L10 TiAl, Cd<sub>Al</sub>, 1 in 16 by r2SCAN -> density of states within about 0.4 eV of the Fermi level 0.836 states/eV per atom
MoB [C2/c], Mg<sub>Mo</sub>, 1 in 14 by optB86b-vdW -> density of states within about 0.4 eV of the Fermi level 0.421 states/eV per atom
Rh<sub>2</sub>PdAl<sub>3</sub> [P4/mmm], Ni<sub>Pd</sub>, 1 in 4 by LAK -> density of states within about 0.4 eV of the Fermi level 0.349 states/eV per atom
Si<sub>3</sub>CGe<sub>2</sub> [P3m1] by PBEsol -> density of states within about 0.4 eV of the Fermi level 0.151 states/eV per atom
LaMnAl3 [Pm-3m] by HSE06 -> density of states within about 0.4 eV of the Fermi level 0.259 states/eV per atom
Ti<sub>2</sub>MnPd<sub>9</sub> [P4/mmm], V<sub>Mn</sub><sup>0</sup>, 48-atom cell by r2SCAN -> density of states within about 0.4 eV of the Fermi level 0.605 states/eV per atom, spin polarisation near the Fermi level 2.60 %, net spin moment of the cell 13.11 μB, largest spin moment on one atom 4.151 μB
δ-MoN [P63mc], Ir substituting for Mo (site 1 of 2), 12.5% Ir by SG4 -> density of states within about 0.4 eV of the Fermi level 0.392 states/eV per atom
Ba2LiOsO6 [Fm-3m], S substituting for O, 4.17% S by AM05 -> density of states within about 0.4 eV of the Fermi level 0.495 states/eV per atom